WV2C [Cmcm] by AM05 => density of states within about 0.2 eV of the Fermi level 0.484 states/eV per atom